Computed values

r2SCAN with HSE06 band edges gives TiH₂ on top of AlN(101̄0) (remark: this method failed its lab check) an electron barrier of 2.40 eV and a hole barrier of 3.21 eV. r2SCAN+rVV10 with HSE06 band edges predicts that rhombohedral Ga₂O₃(101̄1) contacted by orthorhombic ScSi(010) (remark: this method failed a lab check: a barrier's change between two metals on one substrate) has an electron barrier of 0.41 eV and a hole barrier of 4.22 eV.